Formula, Symmetry, Case, Method, Result
tetragonal Al3Ni4Li (110) surface, P4/mmm, no spin, r²SCAN, workfunction 4.5 eV
orthorhombic InNi2Ho2, Cmmm, -, r²SCAN+rVV10, elongation of the crystal's equilibrium form 1.06; flatness of the Wulff construction 1.01; area fraction of the dominant facet family in the Wulff shape 37.9 %; area-weighted mean surface energy from the Wulff construction 1.54 J/m^2; energy of formation for a particle 5 nanometres in size -0.346 eV atom⁻¹; sphericity of the Wulff shape 0.95
trigonal MnZnTeO6, P312, -, r²SCAN+U+rVV10, shear modulus of elasticity 70 GPa; E 184 GPa
Mg3CdSe4, Pmn21, -, "an optimally tuned hybrid (PBE-based, with a spin-orbit correction)", excess of the minimum direct energy gap over E_g as predicted by the optimally tuned hybrid 0.00 eV
Zr2Se2S, C2/m, -, r²SCAN, V/N 22 A^3/atom
monoclinic double perovskite NbScSr2O6, -, -, DD-r²SCANH with spin-orbit coupling, calculated electronic band gap 5.4 eV
KPrTe2, R-3m, (10-17) surface, r²SCAN+rVV10, surface energy per unit area 0.4 J/m^2
orthorhombic silver bismuth disulfide (101) surface, Pnma, -, r²SCAN+rVV10, surface energy per unit area 0.5 J/m^2